CuMg(SO₄)₂ in #14
functional: r²SCAN
mean vibrational wavenumber of the Cu sublattice: 194 cm^-1
mean vibrational wavenumber of the Mg sublattice: 312 cm^-1
mean vibrational wavenumber of the S sublattice: 693 cm^-1
mean vibrational wavenumber of the O sublattice: 529 cm^-1

CaZnSi in #194, free carriers (electrons)
functional: r²SCAN + SOC
remark: The undoped crystal's own electrons and holes change the coefficient by 10 μV/K or more up to 10²¹ per cm³ at 300 K, up to 10²¹ at 600 K and up to 10²¹ at 900 K, and the second set's often at heavier doping and lower temperature too. Those values hang on the overlap, and on giving electrons and holes the same relaxation time. r2SCAN can close a real gap. HSE06 gives these bands no gap
Seebeck coefficient (1e+18 cm⁻³ doping, 300 K): -20 μV/K
Seebeck coefficient (1e+19 cm⁻³ doping, 300 K): -20 μV/K
Seebeck coefficient (1e+20 cm⁻³ doping, 300 K): -24 μV/K
Seebeck coefficient (1e+21 cm⁻³ doping, 300 K): -40 μV/K

ZnAlON in #26
functional: r²SCAN
averaged LO-phonon energy E_LO: 79 meV

MnTaMoO₆ in #102, temperature: 300 K
functional: r²SCAN+U
κ_L,a: 5.0 W/m-K
κ_lat (b axis): 5.0 W/m-K
lattice thermal conductivity κ_l in the c direction: 3.8 W/m-K

KNaReH₉ in #62, temperature: 300 K
functional: r²SCAN
third-order anharmonic force in classically sampled thermal configurations as a percent of the harmonic force: 15
percentage contribution of four-phonon processes to the scattering of heat-carrying phonons: 9
Wigner coherence term as a percentage of total κ_L: 16

Zn₃SeS₂ in #9, temperature: 600 K
functional: r²SCAN
intragranular κ_lat along the a axis (grain size 100 nm): 4.1 W/m-K
intragrain lattice thermal conductivity along b for a grain size of 100 nm: 3.7 W/m-K
intragranular κ_lat along the c axis (grain size 100 nm): 4.1 W/m-K

cubic Ca₃PCl₃, temperature: 300 K
functional: r²SCAN+rVV10
third-order anharmonic force in classically sampled thermal configurations as a percent of the harmonic force: 18
percentage contribution of four-phonon processes to the scattering of heat-carrying phonons: 25
Wigner coherence term as a percentage of total κ_L: 5

Ir₃Ge₇ in #229
functional: r²SCAN
remark: may be too low, without LO-TO splitting
maximum phonon wavenumber: 283 cm^-1